Calculated properties

Crystal	Space group	System	Theory	Remark	Result	experiment
Fe2CoNi	#47	-	GGA-PBEsol	-	lattice parameter along the a axis 2.475 Å; unit-cell parameter b 3.487 Å; c-axis lattice parameter 4.986 Å; mass density 8.849 g/cm^3; average nearest-neighbor distance ⟨d_NN⟩ 2.472 Å; shortest interatomic distance 2.471 Å	-
MgCdZn2O4	#38	-	r²SCAN	-	heat of formation -1.80 eV atom⁻¹	-
BiSbSeTe2	#6	nanosheet, number of layers: 1	PBE+D3(BJ)	-	heat of formation -0.14 eV atom⁻¹	-
BaSrZrTiO6	#47	-	LDA	-	heat of formation -3.59 eV atom⁻¹	-
BeAlB(110) surface	#216	7.0 Å thick film	GGA-PBEsol	-	N(E) within ~0.2 eV of E_F 0.074 states/eV per atom	-
Li4Fe4P2SbAs	#107	-	GGA-PBEsol	-	volume 14.4 Å³ per atom	-
SnSi2Ge3	#31	-	PET-OMAD-S (machine-learned potential)	-	volume 23.5 Å³ per atom	-
HfTiN2(100) surface	#129	7.8 Å thick film	GGA-PBEsol	-	N(E) within ~0.2 eV of E_F 0.533 states/eV per atom	-
MgGeP2	I-42d	neutral Mg vacancy, 32-atom cell	GGA-PBE	doubtful: the moment doesn't fit the electron count, so bands are partly filled on this k-mesh	theoretical widest band gap in the vicinity of the Fermi level 1.249 eV; theoretical energy gap between occupied and unoccupied states 0.000 eV	undoped MgGeP2 (sphalerite, F-43m): band gap = 2.0 eV
GaAl2BAs4	Pm	neutral As vacancy (site 2 of 4), 32-atom cell	PBE+D3	-	M_tot per cell 0.917 μ_B; max. atomic spin moment m_s 0.578 μ_B	-
AuInGa	#216	neutral Ga-on-In antisite defect (Ga_In), 24-site supercell	GGA-PBEsol	doubtful	N(E) within ~0.4 eV of E_F 0.306 states/eV per atom	-
Rh	-	(001)-oriented slab, thickness t ≈ 12 Å	PBE+SOC	-	N(E) within ~0.2 eV of E_F 1.533 states/eV per atom	-